According to rev-vdW-DF2, the CCCCC/Ir(211) adsorption system has a net Bader charge on the adsorbate of -0.76 e, a work function change on adsorption (one adsorbate per 1.09 nm²) of 0.00 eV and a highest harmonic wavenumber of the adsorbate of 1833 cm-1.
At the r2SCAN+rVV10 level, (3-aminopropyl)triethoxysilane adsorbed on Ru(0001), with a quarter layer of O in hcp hollows (2×2) (associative (non-dissociative) adsorption at 0.57 nm⁻²) shows a net Bader charge on the adsorbate of 0.20 e and a work function change on adsorption of -1.46 eV.
At the r2SCAN+rVV10 level, tricarbonyl(1,3-cyclohexadiene)ruthenium adsorbed on bare Mo(110) (coverage 0.89 per nm², intact) shows a net Bader charge on the adsorbate of -2.99 e and a work function change on adsorption of -0.70 eV.
At the r2SCAN+rVV10 level, SiMe3(NMe2) adsorbed on amorphous SiO2 with 4.1 OH per nm² (associative (non-dissociative) adsorption at 0.69 nm⁻²) (remark: one small patch, and a learned potential made the glass; the surface is metastable, as it has a lower form) shows a net Bader charge on the adsorbate of 0.13 e and a vacuum level shift on adsorption of -0.50 eV.
At the r2SCAN+rVV10 level, HF adsorbed on hydroxylated monoclinic HfO2(-111), with 2.3 terminal OH, 2.3 bridging OH and 2.3 H2O per nm² (coverage 0.76 per nm², intact) (remark: at best metastable, as a reacted form is lower in r2SCAN+rVV10) shows a net Bader charge on the adsorbate of -0.06 e and a vacuum level shift on adsorption of 0.36 eV.